According to r²SCAN, TmOsB4 (space group Pbam) has a states at Fermi level with spin-orbit coupling of 0.14 per eV per atom.